DFT results

PtAuO2 [P2/m], -3% uniaxial strain along [001], other dimensions held by TM => electronic DOS in a window of about ±0.2 eV centered on the Fermi energy 0.348 states/eV per atom
Pt2Mo-type VNi2 [#71], (001) in-plane biaxial strain of +3.6% by DFT-r2SCAN => electronic DOS in a window of about ±0.2 eV centered on the Fermi energy 0.934 states/eV per atom, ⟨v_F⟩ 3.298 10⁵ m/s, mean biaxial stress (tension positive) 13.81 GPa
tetragonal Ga1 In1 Ru4 Sc2 [#123] by MS2 => electronic DOS in a window of about ±0.2 eV centered on the Fermi energy 1.085 states/eV per atom
rhombohedral Hg4 Se2 Sn1 Te3 [#160] by DFT-r2SCAN => electronic DOS in a window of about ±0.2 eV centered on the Fermi energy 0.267 states/eV per atom
monoclinic Au6 Pd1 Ti1 [#12], ε_[100] = +2%, uniaxial by DFT-r2SCAN => electronic DOS in a window of about ±0.2 eV centered on the Fermi energy 0.573 states/eV per atom, E_strained − E_unstrained 1.627 meV/atom, tension-positive uniaxial stress 1.431 GPa
tetragonal Pt6 Sb1 Zn1 [#123], (001) plane strained biaxially by +2.4%, remaining dimensions unchanged by DFT-r2SCAN => electronic DOS in a window of about ±0.2 eV centered on the Fermi energy 0.566 states/eV per atom, E_strained − E_unstrained 25.55 meV/atom, mean biaxial stress (tension positive) 10.12 GPa
orthorhombic S3 Se1 Sn2 [#42], under 12 GPa by HSE06+D3(BJ) => electronic DOS in a window of about ±0.2 eV centered on the Fermi energy 0.319 states/eV per atom
tetragonal Ag2 Ga2 Y1 [#139], using the YAg2Si2 cell parameters by DFT-r2SCAN => electronic DOS in a window of about ±0.2 eV centered on the Fermi energy 0.507 states/eV per atom, G_H 30.96 GPa, polycrystalline Young's modulus (Hill) 85.60 GPa, elastic tensor component C11 135.2 GPa, elastic tensor component C12 111.8 GPa, elastic tensor component C13 110.4 GPa
tetragonal As2 Ni1 Sr1 Ta1 [#119] by DFT (LDA) => electronic DOS in a window of about ±0.2 eV centered on the Fermi energy 0.856 states/eV per atom
tetragonal S1 Sb1 Sc1 [#129], ε_[001] = +1.5%, uniaxial by TPSS => electronic DOS in a window of about ±0.2 eV centered on the Fermi energy 0.111 states/eV per atom
rhombohedral Ag1 Cl6 Mo1 [#148], +2% [1-100] uniaxial strain, lateral dimensions fixed by DFT-PBEsol => electronic DOS in a window of about ±0.2 eV centered on the Fermi energy 0.575 states/eV per atom, spin polarization near the Fermi level 97.37 %, max. atomic spin moment m_s 0.742 μ_B, E_strained − E_unstrained 1.042 meV/atom, tension-positive uniaxial stress 0.654 GPa
V5Nb3 [P4/mmm], on the lattice of V5Mo3 by DFT-r2SCAN => electronic DOS in a window of about ±0.2 eV centered on the Fermi energy 1.452 states/eV per atom
monoclinic Al5 Ir1 Ta2 [#12], ε_[010] = +2.4%, uniaxial by DFT-PBEsol => electronic DOS in a window of about ±0.2 eV centered on the Fermi energy 0.547 states/eV per atom, E_strained − E_unstrained 5.712 meV/atom, tension-positive uniaxial stress 4.712 GPa
tetragonal Cu1 Ni2 Ru3 [#99], (001) plane strained biaxially by -2.25%, remaining dimensions unchanged by DFT-r2SCAN => electronic DOS in a window of about ±0.2 eV centered on the Fermi energy 1.130 states/eV per atom, E_strained − E_unstrained 23.77 meV/atom, mean biaxial stress (tension positive) -14.29 GPa
monoclinic Ag8 Al1 [#12] by BLYP (remark: doubtful) => electronic DOS in a window of about ±0.2 eV centered on the Fermi energy 0.231 states/eV per atom
Ti6ZnGa [Pm-3], +4.5% biaxial strain in the (001) plane by DFT-HSE06 => electronic DOS in a window of about ±0.2 eV centered on the Fermi energy 0.625 states/eV per atom